{"formula": "Si(100)-(2×1), with one F on each dimer atom", "case": "etch step F2(g) → F (on a further Si and a further Si) + F (on a further Si), with the surface's Si-Si parted (the first reaction of F2 near the Ge-Si back bond of (*Si)GeF3; once the site has reacted with 2 F2; Ge in place of the reacting Si atom), 1.18 nm² cell", "xc": "HSE06-D3(BJ)//r²SCAN+rVV10", "remark": "r2SCAN+rVV10 missed its lab check on barriers; another bond may react more easily; the saddle may be that of another motion", "forward activation barrier starting from the adsorbed reactant [eV]": 0.10, "ETS − E_separated reactants [eV]": 0.05, "Eb,rev [eV]": 5.42, "overall activation barrier (maximum energy increase from any state to a subsequent one) [eV]": 0.10}
{"formula": "amorphous SiO2 with 4.1 OH per nm²", "case": "etch step (*O)2SiF(OH) + HCl(g) → (*O)2SiClF + H2O(g) (HCl replacing OH), at a site where one Si atom starts bonded to F at 1.59, O at 1.59, O at 1.61, O at 1.63 Å, 1.45 nm² cell", "xc": "ωB97M-V//r²SCAN+rVV10 with a CCSD(T) cluster correction", "remark": "r2SCAN+rVV10 missed its lab check on barriers; one patch of a glass that a learned potential made; one site of one small amorphous model; the reference surface relaxed to a lower form; the surface is metastable, as it has a lower form", "forward activation barrier starting from the adsorbed reactant [eV]": 0.96, "ETS − E_separated reactants [eV]": 0.66, "reverse barrier height referenced to the adsorbed products [eV]": 0.84, "overall energy barrier, desorption included (largest energy rise from any state to any later state) [eV]": 0.96}
{"formula": "(0001) face of beta-Si3N4 carrying 6.0 NH2 and 6.0 NH groups per square nanometer", "case": "etch step (*N)2(*NH)SiBr + HF(g) → (*N)2SiBrF···*NH2 (HF adding across the Si-N back bond (to *NH)), 1.50 nm² cell", "xc": "HSE06-D3(BJ)//r²SCAN+rVV10 with a CCSD(T) cluster correction", "remark": "r2SCAN+rVV10 missed its lab check on barriers; a higher saddle may lie on the way", "E(TS) − E(adsorbed reactants) [eV]": 1.67, "energy of the transition state with respect to the infinitely separated reactants [eV]": 1.07}
{"formula": "hydroxylated α-Al2O3(0001) with 15.3 bridging OH/nm²", "case": "reaction O-H* + ZnEt2 → O-ZnEt* + C2H6 (first ligand exchange), 1.37 nm² cell", "xc": "r²SCAN+rVV10", "remark": "this method missed its lab check on barriers", "surface reaction barrier from the adsorbed reactant, E_act [eV]": 0.70, "ETS − E(separated reactants) [eV]": -0.22, "Eb,rev referenced to the adsorbed products [eV]": 1.76, "overall activation energy, largest rise from any state to a later one, with desorption included [eV]": 0.70}